Calculated properties

The initial uptake of tricarbonyl(1,3-cyclohexadiene)ruthenium after the inhibitor pyridine (100 Pa; a layer with a one-molecule gap in each cell wherever it stays) on clean (100) face of TiN versus amorphous Si₃N₄ carrying 4.3 NH₂ and 4.3 NH groups per square nanometer (10 Pa precursor partial pressure) was studied in transition-state theory on r2SCAN+rVV10 (no better than guessing on published processes) (remark: this method missed its lab check on sticking probabilities; first steps on ideal surfaces, not a film's selectivity; one patch of a glass that a learned potential made; the limits are for a further step that takes 1 s or no time; the slab has a lower form; this approach missed its lab check on selectivity; uptake on TiN(100) may be too low), where its lower limit of the base-10 logarithm of the rate of uptake on TiN(100) relative to that on Si₃N₄ at 150 °C equals -5.8, its lower limit of the base-10 logarithm of the rate of uptake on TiN(100) relative to that on Si₃N₄ at 250 °C equals -7.4, its lower limit of the base-10 logarithm of the rate of uptake on TiN(100) relative to that on Si₃N₄ at 350 °C equals -8.6, its upper bound on log10(r_TiN(100)/r_Si₃N₄) at 150 °C equals -4.1, its upper bound on log10(r_TiN(100)/r_Si₃N₄) at 250 °C equals -3.7 and its upper bound on log10(r_TiN(100)/r_Si₃N₄) at 350 °C equals -3.5.